Computed values

Calculations on trigonal Ge2Bi2Te5 (-2.4% biaxial strain in the (0001) plane) with r2SCAN+rVV10 yield a volume of 30.4 Å³/atom. Calculations on HfMnCoRh (space group F-43m) (+0.5% uniaxial strain along [001]) with MACE-MPA-0 (machine-learned potential) yield an energy relative to the unstrained cell of 0.101 meV/atom and a uniaxial stress, positive in tension of 0.425 GPa. Calculations on FeCu2 (space group P2_1/m) with MGGAC (remark: not the ground state) yield a net moment of 0.00 μB/atom. With r2SCAN+rVV10, we obtain for AgCu4NiSn2 (space group Pm) (remark: doubtful: it includes the strain energy of another functional's geometry) an energy of formation of 0.03 eV/atom. Measurements on unstrained FeSi (phase not stated) find a saturation moment per atom of 0.1 μB (5 K, disordered alloy, per Fe atom, magnetisation measurements). With GGA-PBEsol, we obtain for FeSi (space group P21/c) (+1.6% uniaxial strain along [100]) a net moment of 0.37 μB/atom. Experimentally, FeS (α, P-62c) has a formation enthalpy of -95.06 kJ/mol, or -0.4926 eV/atom (298.15 K). With SevenNet-0 (machine-learned potential), we obtain for FeS (space group P63/mmc) an energy of formation of -0.28 eV/atom. Calculations on Ir2Ga5 (space group C2/c) with GGA-PBEsol (remark: without LO-TO splitting) yield a top optical phonon of 288 cm-1. Calculations on Ag15P4S16Cl3 (space group I-43d) (+1.5% biaxial strain in the (110) plane) with GGA-PBEsol (remark: without LO-TO splitting) yield a top optical phonon of 533 cm-1. Calculations on MnPb2 (space group I4/mcm) with LDA (remark: not the ground state) yield a volume of 21.0 Å³/atom. Calculations on Mg2Y3Ga (space group P-3m1) with SevenNet-l3i5 (machine-learned potential) yield a bulk modulus of 48 GPa. Calculations on Si9C7 (space group P3m1) (at 4 GPa) with rSCAN yield a density of states within about 0.4 eV of the Fermi level of 0.189 states/eV per atom. Calculations on VCrGaC (space group P6_3mc) with MACE-MPA-0 (machine-learned potential) yield a volume of 11.7 Å³/atom. With r2SCAN+rVV10, we obtain for YbNi2Ge2 (space group I4/mmm) (-1.5% uniaxial strain along [001]) a density of states within about 0.2 eV of the Fermi level of 0.584 states/eV per atom, an energy relative to the unstrained cell of 1.366 meV/atom and a uniaxial stress, positive in tension of -1.767 GPa. With r²SCAN, we obtain for Rb2SnSeTe (space group P2_1/m) a mean distance from the Rb site to its first shell of neighbours of 3.595 Å. With r²SCAN, we obtain for YPdAl5 (space group P4/mmm) (+1% uniaxial strain along [100]) a density of states within about 0.2 eV of the Fermi level of 0.288 states/eV per atom, an energy relative to the unstrained cell of 1.030 meV/atom and a uniaxial stress, positive in tension of 1.805 GPa. With LDA, we obtain for lithium iron(III) oxide (space group I4_1/amd) (spins up-down-up-down) a density of states within about 0.4 eV of the Fermi level of 0.841 states/eV per atom.